First-principles data

Al2 Be1 N4 Si1 in I-4, tetragonal
functional: r2SCAN+rVV10
formation energy: -1.53 eV per atom